Computed values

| Crystal | Space group | System | Method | Remark | Result |
|---|---|---|---|---|---|
| In4P2AsSb | P-4m2 | +0.75% biaxial strain in the (001) plane | GFN1-xTB (tight binding) | - | energy relative to the unstrained cell 0.548 meV/atom; mean in-plane stress, positive in tension 0.404 GPa |
| Ge5Si3 | Cm | -3% uniaxial strain along [010] | SevenNet-0 (machine-learned potential) | - | energy relative to the unstrained cell 4.843 meV/atom; uniaxial stress, positive in tension -2.300 GPa |
| Ni2PCl | P-4m2 | +1.6% biaxial strain in the (110) plane, other dimensions held | DFT-PBE | - | energy relative to the unstrained cell 4.854 meV/atom; mean in-plane stress, positive in tension 3.160 GPa |
| ZnMnPI | Cm | (010) biaxial strain, ε$_∥$ = +2.25%, ε$_⊥$ = 0 | PET-OMat-S (machine-learned potential) | doubtful | energy relative to the unstrained cell 5.318 meV/atom; mean in-plane stress, positive in tension 1.325 GPa |
| Al$_2$Ga$_4$P$_3$As$_3$ | P3m1 | uniaxial strain ∥ [11$\bar{2}$0]: +1% | PET-OMat-S+D3(BJ) (machine-learned potential) | - | energy relative to the unstrained cell 0.709 meV/atom; uniaxial stress, positive in tension 1.077 GPa |
| NiPtTi$_2$Si$_4$ | Pm | biaxial ε$_∥$ = -0.8%, (001) plane | MACE-MPA-0 (machine-learned potential) | - | energy relative to the unstrained cell 0.556 meV/atom; mean in-plane stress, positive in tension -0.752 GPa |
| Cd$_2$Pb$_3$Se$_5$ | C2/m | biaxial ε$_∥$ = -2%, (001) plane | DFT-r2SCAN | - | energy relative to the unstrained cell 7.808 meV/atom; mean in-plane stress, positive in tension -2.276 GPa |
| In$_2$CaSi$_2$ | P4mm | (001) biaxial strain, ε$_∥$ = +3%, ε$_⊥$ = 0 | PBE+D3 | - | energy relative to the unstrained cell 15.47 meV/atom; mean in-plane stress, positive in tension 2.820 GPa |